Computed values

| crystal | system | method | remark | result |
|---|---|---|---|---|
| melt-quenched amorphous InGaZnO4 (quench rate 3 K/ps) | O atom (bonded to 1 Ga and 2 Zn at 1.81 to 2.04 Å), quenched structure 5, no defects | LAK on r²SCAN geometries | such values missed their lab check; a learned potential made the glass | oxygen-17 quadrupolar coupling C_Q 4.07 MHz |
| amorphous In-Zn oxide (In:Zn = 1:1) | O atom (bonded to 4 In; 3.83 Å from the defect) at interstitial H (charge -1; as H on metal; nearest metals In at 1.8 Å, Zn at 2.3 Å, Zn at 2.7 Å, Zn at 2.9 Å and Zn at 3.0 Å) | LAK on r²SCAN geometries | such values missed their lab check; a learned potential made the glass; usually not the lowest form at this charge; includes a lasting rearrangement of the glass | oxygen-17 quadrupolar coupling C_Q 0.92 MHz |
| amorphous In-Zn-O with In:Zn = 5:1 | O atom (neighbours Zn at 2.06 Å (which has 5 O), In at 2.15 Å (5 O), In at 2.24 Å (6 O), In at 2.40 Å (5 O); 3.84 Å from the defect) at an O vacancy (charge 0; the missing O was bonded to 4 In; nearest metals In at 1.8 Å, In at 2.0 Å, In at 2.8 Å, In at 2.8 Å and In at 3.7 Å) | LAK on r²SCAN geometries | such values missed their lab check; a learned potential made the glass; the structure isn't a minimum in HSE06; it may ionize in a larger cell; includes a lasting rearrangement of the glass | oxygen-17 quadrupolar coupling C_Q -0.73 MHz; electric field gradient asymmetry parameter 0.71 |
| amorphous multicomponent oxide with In, Ga and Zn cations in a mole ratio of 1:1:2 | O atom (bonded to 2 In and 2 Zn; 2.64 Å from the defect) at an O vacancy (charge 0; the missing O was bonded to 3 In and 1 Zn; nearest metals In at 1.8 Å, Zn at 1.8 Å, In at 2.2 Å, In at 2.9 Å and Zn at 3.7 Å) | DFT (r2SCAN) | such values missed their lab check; a learned potential made the glass | oxygen-17 quadrupolar coupling C_Q 2.24 MHz; electric field gradient asymmetry parameter 0.73 |